Simulation summary

Crystal	Theory	Remark	Result
AgMg(110) on TiN(110) (rock salt structure)	r²SCAN+rVV10	-	interfacial work of separation 2.58 J/m2; Wad (capped at 2γ_metal) 2.18 J/m2; equilibrium contact angle 0 degrees; interfacial distance 1.94 Å
Ti3Al(10-10) (P6_3/mmc) deposited on ZnTe(110) (F-43m)	r²SCAN+rVV10	-	shortest nearest-neighbor distance across the interface 2.51 Å; interfacial dipole 0.02 eV
KTaO3/LaAl0.75Lu0.25O3 interface on LaAl0.75Lu0.25O3(001)	a dielectric-dependent hybrid+SOC	-	valence band lineup (first layer measured from the second layer) -0.511 eV; calculated Eg(first layer) 3.865 eV; calculated Eg(second layer) 5.942 eV
BeS(100) (F-43m)/BAs(100) (F-43m) junction, fit 3	r²SCAN+rVV10 with HSE06 band edges	this method missed its lab check	valence band lineup (film measured from the substrate) -1.73 eV; conduction band lineup (film measured from the substrate) 0.59 eV
Hf0.8Ti0.2O2 on 4H-SiC	r²SCAN with hybrid band edges	a learned potential made the glass; this method failed a lab check: barrier for electrons	conduction band discontinuity (insulator minus the semiconductor) 0.417 eV
Cr(110) on WC-terminated W2C(110)	r²SCAN+rVV10	-	interfacial work of separation 4.35 J/m2; Wad (capped at 2γ_metal) 4.35 J/m2; interfacial distance 1.47 Å
Ag2BaGeS4(001) (I-42m) deposited on ZrO2(11-1) (P2_1/c)	r²SCAN+rVV10	-	interfacial work of separation 0.53 J/m2; shortest nearest-neighbor distance across the interface 2.34 Å; interfacial dipole 0.04 eV
Cd/ZnO(10-10) Schottky contact	r²SCAN with HSE06 band edges	this method failed its lab check	n-type Schottky barrier height 0.09 eV; p-type Schottky barrier height 2.41 eV